Calculated properties

Within DFT-PBEsol, Pd substituting for Pt (site 3 of 5) in Mg3CrPt12 [P4/mmm] (1 in 24) is found to have a DOS within ~0.4 eV of EF of 0.826 states/eV per atom, an electron spin polarization in an energy window around EF of 15.77 %, a total spin magnetic moment of the cell of 3.644 μB and a largest local spin magnetic moment μ_spin of 2.202 μB.
Within DFT-PBEsol, a (101̄0)-oriented surface of InSbSe₂ [R3̄m, No. 166] (12.0 Å film) is found to have a valence band maximum below the vacuum level of 4.56 eV.
Zr₂Ti₂Te₃Se₄S [Pm, No. 6] was studied in r²SCAN+rVV10 (remark: doubtful: it includes the strain energy of another functional's geometry), where its enthalpy of mixing ΔH_mix from the P2/m end members ZrTiSe₂S₂ and ZrTiTe₂Se₂ equals 11.29 meV/atom.
Within r²SCAN+rVV10, Ir_{In} in chalcopyrite AgInS₂ [I4̄2d, No. 122] (1 in 8) (remark: doubtful: it includes the strain energy of another functional's geometry) is found to have a substitution energy E_sub of 3.38 eV.
Mg substituting for Ca in BaCaAg2Zn2 [C2/m] (1 in 4) was studied in MACE-MPA-0 (machine-learned potential), where its substitution energy E_sub equals 0.53 eV.
Within DFT-r2SCAN, neutral Hᵢ in rocksalt LaS [Fm3̄m, No. 225] (32-atom cell, S-rich) is found to have an E_f of -0.10 eV.
Within DFT (LDA), Sr₂Pd₄InGa [C2/c, No. 15] (remark: doubtful: it includes the strain energy of another functional's geometry) is found to have an E_f of -0.68 eV atom⁻¹.
Within MACE-MPA-0 (machine-learned potential), TiMo2W3PtAl [P1] is found to have a shear sound speed (polycrystalline) of 2.857 km s⁻¹ and a Debye temperature ΘD from the average sound velocity of 380.6 K.
Mg₂CdZnTe₄ [Cm, No. 8] was studied in HSEsol, where its harmonic mean of the directional hole effective masses equals 0.385 m₀.
Y4Cu2ZnGa [R-3m] was studied in SG4, where its DOS within ~0.4 eV of EF equals 0.859 states/eV per atom.
Within HSEsol, LaPd₂Rh₂Hg [Imm2, No. 44] is found to have a DOS within ~0.4 eV of EF of 0.481 states/eV per atom.
LaPdHg [P31m] was studied in r²SCAN+rVV10, where its DOS within ~0.4 eV of EF equals 0.657 states/eV per atom.
Within DFT-PBEsol, K₂Al₂SeSTe₂ [C2, No. 5] is found to have an isotropic shear modulus μ (Hill approximation) of 9.55 GPa, an E_VRH of 25.31 GPa, a maximum phonon frequency at Γ (simulation cell) of 416.1 cm^-1, a νH of 0.324, a longitudinal acoustic velocity (polycrystalline average) of 3.324 km s⁻¹ and a shear sound speed (polycrystalline) of 1.694 km s⁻¹.
Ca2PtO4 [Cmmm] was studied in DFT-HSE06, where its unit-cell parameter a equals 6.798 Å, its length of lattice vector b equals 9.207 Å and its c equals 3.212 Å.
The (010) surface of Cs2PdTe2 [Immm] (12.3 Å film) was studied in DFT-HSE06, where its conduction band minimum below the vacuum level equals 3.36 eV.
A slab cut parallel to the (100) plane of YCo₂BGe (about 7 Å thick (on the ordered crystal's own axes)) was studied in DFT-PBEsol, where its unit-cell parameter a equals 3.701 Å, its length of lattice vector b equals 9.547 Å, its mean distance to the closest neighbouring atom equals 2.165 Å and its thickness between the outermost atoms equals 5.867 Å.
Within DFT-HSE06, I_{Se} in NpSbSe [P4/nmm, No. 129] (1 in 8) is found to have a total spin magnetic moment of the cell of 31.53 μB and a largest local spin magnetic moment μ_spin of 3.752 μB.
LiAgCu₁₆ [C2/m, No. 12] was studied in OFR2, where its DOS within ~0.4 eV of EF equals 0.300 states/eV per atom.
Hf₂Nb₂Se₃STe₄ [P1, No. 1] was studied in HSE06+D3(BJ) (remark: doubtful: it includes the strain energy of another functional's geometry), where its enthalpy of mixing ΔH_mix from the Cm end members HfNbSe₂Te₂ and HfNbS₂Te₂ equals 5.105 meV/atom.
CdZn₄SeTe₄ [Imm2, No. 44] was studied in DFT-r2SCAN, where its conduction-band effective mass equals 0.11 m₀.
A (101)-oriented surface of Hf₂MnB₂ [P4/mbm, No. 127] (5.8 Å film) was studied in DFT-HSE06, where its magnetic moment per atom equals 0.53 μB/atom.
Within DFT-PBEsol, N_{O} (site 4 of 4) in ordered Mg₀.₂₅Zn₀.₇₅O [Pm, No. 6] (12.5% N) is found to have a unit-cell parameter a of 5.179 Å, a length of lattice vector b of 3.262 Å, a c of 5.629 Å, a mean distance between the dopant and its 4 nearest neighbours of 1.964 Å and a volume change per atom of 0.239 %.
A (110)-oriented surface of Ca₃AgIn₂ [P4/mmm, No. 123] (10.5 Å film) was studied in DFT-HSE06, where its work function φ equals 3.03 eV.
AgMnSnSe₄ [Imma, No. 74] was studied in HISS, where its largest local spin magnetic moment μ_spin equals 4.045 μB.